Computed values

| Crystal | Symmetry | Case | Functional | Remark | CBM depth below vacuum [eV] |
|---|---|---|---|---|---|
| WSSe | R3m, #160 | nanosheet, 2-layer slab | HSE06@PBE | doubtful | 4.3 |
| Sb4S3SeTe2 | Pm | sheet, 3 layers | PBE+D3(BJ) | doubtful | 4.5 |
| β-Sn3N4 | P63/m, #176 | (0001)-oriented surface, 3.4 Å thick film | DFT (PBEsol) | - | 4.9 |
| Ga3AlN4 | P3m1 | (11-20) surface, 7.9 Å film | rev-vdW-DF2 | - | 4.1 |